DFT results

r²SCAN gives tetragonal HfN2Ti in I41/amd a plasma frequency ω_p of 7.18 eV, an rms Fermi velocity ⟨v_F²⟩^(1/2) of 7.43 ×10⁵ m/s, a ρλ of 7.32 ×10⁻¹⁶ Ω m², a smallest principal plasma frequency of 5.88 eV, a maximum Drude plasma frequency of 7.75 eV and a best-axis ρλ of 6.33 ×10⁻¹⁶ Ω m².

r²SCAN predicts that cubic EuKPd4 in F-43m has an absorption cross section per particle volume (C_abs/V) for a small sphere immersed in water, 400 to 700 nm of 20 μm²/μm³ and an absorption cross section per particle volume (C_abs/V) for a small sphere immersed in water, 700 to 1350 nm of 5.1 μm²/μm³.

r²SCAN predicts that cubic BrRhS in F-43m has an atomic volume of 22.9 Å³ per atom.

r²SCAN gives Rb3CaCd2F9 in P-3m1 an electron effective mass for density of states calculations of 0.53 m0, a conduction-band effective DOS at 300 K of 9.7e+18 per cm³, a ΔE to next CB of 2.65 eV, an effective mass of holes of 2.5 m0, an effective hole mass for density of states calculations of 11 m0 and a valence-band effective DOS at 300 K of 9.7e+20 per cm³.